First-principles data

Compound & Symmetry & Case & Functional & Remark & Result \\
\hline
bare (110) surface of NiAl & - & ordered monolayer of the thiol C10H5F17S (R-SH → RS* + ½ H2, R = 1H,1H,2H,2H-perfluorodecyl), molecules packed at 2.89 per nm², 1 to a cell & BEEF-vdW on rev-vdW-DF2 geometries & not checked against measurements & reaction energy per molecule (from the uncoated surface and the gas, negative if favourable) -1.56 eV; work function of the uncoated surface 4.91 eV \\
bare (001)-oriented monoclinic HfO2 surface & - & ordered monolayer of the thiol C7H8S (R-SH → RS* + H*, R = benzyl, H* on a surface anion), molecules packed at 3.79 per nm², 2 to a cell & r2SCAN+rVV10 on rev-vdW-DF2 geometries & this kind of calculation missed its lab check; such changes were mostly too negative; the surface may rebuild to a lower form & change in work function on coating (the step in the vacuum level, with no band bending) -1.21 eV \\
the gas-phase dissociative ionization e⁻ + Mn(SiH3)(CO)5 → Mn(CO)5⁺ + SiH3 + 2 e⁻ & - & - & PBE0-D3(BJ)//ωB97X-D3(BJ) & not checked against measurements; the double hybrid and the other functionals disagree & thermochemical threshold energy at 0 K 10.11 eV \\
a-In-Zn-O (cation ratio In:Zn = 2:1) & - & In atom (bonded to 6 O at 2.08 to 2.35 Å), quenched structure 8, no defects & r2SCAN with semicore states & such values missed their lab check, which had only other elements; a learned potential made the glass & quadrupole coupling C_Q of ¹¹⁵In -86 MHz \\
sinoite (disilicon dinitride oxide) & - & N_O–C_N center, charge +1, spin 1/2, about C1 symmetry, nucleus: N with 1 C at 1.48 Å and 2 Si at 1.71 to 1.87 Å, part of the defect and with the most spin & PBEsol on HSE06 geometries & - & isotropic ¹⁴N hyperfine coupling a 11.3 MHz; axial ¹⁴N hyperfine coupling b (A∥ = a + 2b) 19.6 MHz; quadrupole coupling eQVzz/h of ¹⁴N -2.91 MHz; net spin on the atom (in its Voronoi cell) 0.389 electrons \\
aqueous cleavage of the Si-O bond of Si(OH)3-OH by OH⁻ with N(CH3)4⁺ & - & reactants plus 3 explicit H2O, preformed etchant complex conc. 1 M, associative mechanism & ωB97M-V/SMD//B3LYP-D4 & this method missed its lab check; the change with temperature is unreliable & Gibbs energy barrier at 80 °C (largest rise from the reactants or any minimum reached first) 50.1 kJ/mol; log10 of the Eyring rate per bond in s⁻¹ (80 °C, 1 mol/L of preassociated etchant) 5.5 \\
F-covered anatase TiO2(101) surface with 5.2 nm⁻² terminal and 5.2 nm⁻² bridging F & - & surface Ti atom (bonded to 2 F and 4 O, and to O of the adsorbate; 1.5 Å below the adsorbate-free surface's top heavy atom) beside intact adsorbed acetic acid, coverage 0.86 × 10¹⁴ cm⁻² & HSE06 ΔSCF on r2SCAN+rVV10 geometries & its lab check passed, but had no case like this; less sure for a transition metal in a compound & core-level Ti 2p3/2 binding-energy shift (relative to the substrate's own line) 0.79 eV \\
gaseous Ni(dmae)2 & - & name: bis(2-dimethylaminoethoxo)nickel & binary-encounter-Bethe (BEB) theory on Hartree-Fock orbitals with an ωB97M-V threshold & not checked against measurements & electron-impact ionization rate coefficient (Maxwellian electrons, kT = 2 eV) 9.2e-16 m³/s; electron-impact ionization rate coefficient (Maxwellian electrons, kT = 3 eV) 5.6e-15 m³/s; electron-impact ionization rate coefficient (Maxwellian electrons, kT = 5 eV) 3.3e-14 m³/s; electron-impact ionization rate coefficient (Maxwellian electrons, kT = 10 eV) 1.8e-13 m³/s \\
Σ13 (320)[001] symmetric tilt grain boundary in β-Sn & - & - & RPBE & the same calculation in r2SCAN missed its lab check; may depend on the cell's size & grain boundary energy 0.150 J/m² \\
non-polar orthorhombic (Pbcn) Hf0.5Zr0.5O2 & - & clamped to the polar phase's (011) plane at +3% biaxial strain, in its own lowest orientation, one quasi-random Hf16Zr16O64 cell & r2SCAN+rVV10 & - & mean Bader charge of Hf 2.74 e; mean Bader charge of Zr 2.71 e; mean Bader charge of O -1.36 e \\
LaAlO3 (amorphous) & - & one Ne atom, at one cell's bottleneck, in a ring of 1 Al, 3 La and 4 O atoms, centred 1.68 Å from the nearest atom of the undisturbed glass, closest contact Ne to O 2.40 Å & transition-state theory on r2SCAN+rVV10 & not checked against measurements; a learned potential made the glass; bonds of the glass change; uncertain by an order of magnitude or more; a real film may be far more permeable & log10 of the permeability in mol/(m s Pa) (that cell's, dilute gas, 25 °C) -40.6; log10 of the permeability in mol/(m s Pa) (that cell's, dilute gas, 200 °C) -30.7; log10 of the permeability in mol/(m s Pa) (that cell's, dilute gas, 400 °C) -25.7 \\
hydroxylated β-Ga2O3(010), with 5.8 terminal OH and 5.8 bridging OH per nm² & - & surface O atom (bonded to Ga, and to Ta of the adsorbate; accepting an H bond from O; 0.4 Å below the adsorbate-free surface's top heavy atom) beside the adsorbed product of the step O-H* + Ta(NMe2)5 → O-Ta(NMe2)4* + HNMe2, coverage 0.73 per nm² & r2SCAN ΔSCF on r2SCAN+rVV10 geometries & its lab check passed, but had no case like this; the product may have lower forms & core-level O 1s binding energy (from the vacuum level of the adsorbate-free surface, calibrated to one measured line) 534.73 eV; core-level O 1s binding-energy shift (relative to the substrate's own line) -1.01 eV; initial-state part of the O 1s shift (relative to the substrate's own line) -0.75 eV; final-state (screening) part of the O 1s shift (relative to the substrate's own line) -0.26 eV \\
niobium disilicide & P6222 & H diffusing interstitially, rate-limiting transition state for 3D diffusion, H with 3 Si and 1 Nb neighbors & r2SCAN & - & shortest H-Si distance 1.71 Å; shortest H-Nb distance 1.82 Å; distance of H from the nearest ideal Si site 1.54 Å; length of H's hop 1.31 Å \\
a single Co adatom on Ni(100) & - & - & RPBE & - & distance to the nearest Ni atom (at its lowest site) 2.32 Å; height above the clean surface's outermost atom (at its lowest site) 1.50 Å; Bader charge (at its lowest site) 0.13 e; magnitude of its Hirshfeld spin moment (at its lowest site) 2.17 μB \\
hexafluoroacetylacetone (enol) adsorbed on hydroxylated rutile SnO2(110), with 4.7 terminal OH and 4.7 bridging OH per nm² & - & coverage 0.78 per nm², intact & r2SCAN+rVV10 & - & deformation energy of the surface 0.10 eV; deformation energy of the adsorbate 0.03 eV; interaction energy of the deformed adsorbate and surface -0.99 eV; nonlocal dispersion term of the adsorption energy -0.51 eV \\
1L MoS2 covered by amorphous Al2O3 & - & Al atom (bonded to 4 O at 1.71 to 1.86 Å; 1.7 Å from the defect's centre; 1.9 Å into the amorphous Al2O3 from the interface) at an O dangling bond (backed by two Al) (charge -1; 1.6 Å into the amorphous Al2O3 from the interface) in a stack & PBEsol ΔSCF on HSE06+D3(BJ) geometries & atoms' shifts narrowly missed their lab check; one small model of the interface; the frozen core made Al's shifts 12% off in test molecules & core-level Al 2p binding-energy shift (relative to the mean line inside the amorphous Al2O3 without the defect) -1.52 eV; initial-state part of the Al 2p shift (relative to the mean line inside the amorphous Al2O3 without the defect) -1.43 eV; final-state (screening) part of the Al 2p shift (relative to the mean line inside the amorphous Al2O3 without the defect) -0.09 eV \\
amorphous In-Ga-Zn oxide (In:Ga:Zn = 1:1:4) & - & O atom (bonded to 1 Ga and 2 Zn; 3.08 Å from the defect) at an O vacancy (charge 0; the missing O was bonded to 4 Zn; nearest metals Zn at 1.6 Å, Zn at 1.7 Å, Zn at 1.8 Å, Zn at 1.8 Å and Ga at 3.5 Å) & HSE06 on r2SCAN geometries & such values missed their lab check; a learned potential made the glass & quadrupole coupling C_Q of ¹⁷O 5.73 MHz \\
fragmentation of surface-bound CH3C(CH)NCHCH into CH3CCH and CHCHN adsorbates on NiSi(010) (Ni and Si in the terminating layer, unit cell edges b < a < c) & - & - & optB88-vdW//rev-vdW-DF2 & the same calculation in rev-vdW-DF2 missed its lab check & activation barrier from the adsorbed reactant 1.19 eV \\
F-43m AlAs host with silicon incorporated at 3.12% of the aluminum lattice positions (6.8×10²⁰ cm⁻³) & - & neutral dopants in a periodic supercell, undoped r2SCAN lattice parameters, without SOC & r2SCAN & the same calculation in HSE06 missed its lab check & theoretical change in the band gap (undoped host with as many electrons in jellium) -0.010 eV; optical effective mass (undoped host with as many electrons in jellium) 0.408 m_e; unscreened plasma energy (undoped host with as many electrons in jellium) 1.52 eV \\
a-In-Ga-O (cation ratio In:Ga = 1:2) & - & O atom (neighbours Ga at 1.85 Å (which has 4 O), Ga at 1.90 Å (3 O), Ga at 1.93 Å (4 O); 2.2 Å from the defect) at an O vacancy (charge 0; the missing O was bonded to 4 Ga; nearest metals Ga at 1.8 Å, Ga at 2.1 Å, Ga at 2.3 Å, Ga at 2.3 Å and Ga at 3.2 Å), spectrum broadened by 1 eV, photon energies calibrated using the experimental ZnO peak & r2SCAN with half a core hole & not checked against measurements; a learned potential made the glass & peak cross-section of the O K-edge absorption (1st of 2 peaks) 1.38 Mb; peak cross-section of the O K-edge absorption (2nd of 2 peaks) 0.83 Mb \\
the gas-phase ion-pair formation e⁻ + Sb(NCO)3 → Sb(NCO)2⁺ + NCO⁻ + e⁻ & - & - & B2GP-PLYP-D3(BJ)//ωB97X-D3(BJ) & not checked against measurements & thermochemical threshold energy at 0 K 7.85 eV \\
amorphous In-Ga-Zn-O (In:Ga:Zn = 10:1:1) & - & O atom (bonded to 3 In and 1 Zn at 2.05 to 2.26 Å), quenched structure 7, no defects & LAK on r2SCAN geometries & such values missed their lab check; a learned potential made the glass & quadrupole coupling C_Q of ¹⁷O -1.39 MHz \\
clean 4H-SiC(11-20) surface & - & C atom (in C2H3O2; bonded to 2 O and C, and to C of the surface) of reacted acetic acid (split into C2H3O2 (on C and Si) and H (on C)), coverage 0.93 × 10¹⁴ cm⁻² & r2SCAN on r2SCAN+rVV10 geometries & other products may be lower & Bader charge of C (ground state) 1.07 e; Bader charge of C (with the core hole, counting its charge) 0.03 e; adsorbate's gain of Bader electrons with the core hole (which overstates the charge transfer) 0.69 \\
clean (1-102)-oriented α-Al2O3 surface & - & Cl atom (bonded to Hf) of intact adsorbed HfCl4, coverage 0.82 × 10¹⁴ cm⁻² & HSE06 ΔSCF on r2SCAN+rVV10 geometries & not checked against measurements & core-level Cl 2p3/2 binding-energy shift (relative to Cl bonded to Hf in gaseous HfCl4) -2.70 eV \\
amorphous In-Ga-Zn-O (In:Ga:Zn = 4:1:1) & - & O atom (bonded to 4 In; 3.61 Å from the defect) at an O vacancy holding one H (charge -1; as H on metal; the missing O was bonded to 4 In; nearest metals In at 1.6 Å, In at 2.0 Å, In at 2.3 Å, In at 2.7 Å and In at 3.8 Å) & LAK on r2SCAN geometries & such values missed their lab check; a learned potential made the glass; it may ionize in a larger cell; metals trap two of the electrons, and in HSE06 such forms are almost never as stable as charge +1 & quadrupole coupling C_Q of ¹⁷O -2.72 MHz \\
hydroxylated α-cristobalite SiO2(101) (single silanols, 4.9 OH/nm²) & - & band of the torsion of OH bonded to Si (one mode per cell) at the reacting site after the step O-H* + SiPh(OMe)3 → O-SiPh(OMe)2* + MeOH, computational cell 1.6 nm² in area & PBEsol & such values missed their lab check in r2SCAN+rVV10; another conformer than in r2SCAN+rVV10; the product may have lower forms & harmonic wavenumber 897 cm-1 \\
a-In-Ga-O (cation ratio In:Ga = 2:1) & - & O atom (of a hydroxyl; neighbours Ga at 1.95 Å (which has 5 O), Ga at 2.03 Å (6 O), In at 2.32 Å (5 O); H at 0.994 Å; 0.99 Å from the defect) at interstitial H (charge +1; as a hydroxyl; nearest metals Ga at 2.5 Å, Ga at 2.6 Å, Ga at 2.6 Å, In at 2.8 Å and In at 2.9 Å), spectrum broadened by 1 eV, photon energies calibrated using the experimental ZnO peak & LAK with a full core hole on r2SCAN geometries & such values missed their lab check; a learned potential made the glass & onset of the O K-edge absorption (where the cross-section reaches 0.25 Mb) 534.48 eV; centroid of the O K-edge absorption (over 528 to 548 eV) 539.93 eV; peak energy of the O K-edge absorption (1st of 3 peaks) 536.4 eV; peak energy of the O K-edge absorption (2nd of 3 peaks) 540.1 eV; peak energy of the O K-edge absorption (3rd of 3 peaks) 541.8 eV \\
diamond-cubic germanium & Fd-3m & v_Ge–Ga_Ge center, at the measured lattice, charge -1, atom: Ge with 3 Ge at 2.51 Å, 2.0 Å from the defect & PBEsol ΔSCF on r2SCAN geometries & such values missed their lab check; the ground state's spin is unsure; one k-point can split like atoms by about 0.3 eV; less sure, as charge may have moved towards the hole & core-level Ge 2p binding-energy shift (relative to the perfect crystal) -0.83 eV \\
indium gallium zinc oxide & R3m & point defect Mg_Ga, ordered model, q = -1, n_def = 1×10²⁰ cm⁻³, T = 300 K, BTE-RTA without phonon-carrier scattering & HSE06 (partly with r2SCAN force constants) + T-matrix and Boltzmann transport & the same calculation in r2SCAN missed its lab check on dopants that give free carriers; the defect's scattering is probably a little low; the real, disordered material conducts heat much less well & phonon mean free path (below which 50% of the heat is carried) 150 nm \\
sodium adatom on molybdenum (100) & - & - & transition-state theory on r2SCAN+rVV10 with PBEsol's prefactor & this method missed its lab check on barriers; the slab's magnetism may be an artefact; only a scale, as the barrier is under 3 kT & rate per path of hopping in the easiest direction (250 °C) 2.1e+11 s⁻¹; rate per path of hopping in the easiest direction (400 °C) 3.4e+11 s⁻¹ \\
otherwise clean Si0.75Ge0.25(001)-2×1 & - & band of the Si-H stretch of SiH bonded to Ge and two Si (one mode per cell) at the reacting site before the step H* + H* → H2(g) (at the two atoms of one dimer (Si-H and Si-H)), computational cell 2.4 nm² in area & r2SCAN+rVV10 & - & mean length of the stretching bonds 1.492 Å; Cartesian force constant between the bond's two atoms (along the bond) 16.2 eV/Å² \\
osmium adatom on platinum (100) & - & - & RPBE & the same calculation in r2SCAN+rVV10 missed its lab check on metal adatoms; the adatom is metastable, as it's lower once it enters or rearranges the surface & adsorption energy from the free atom (negative if bound) -5.775 eV \\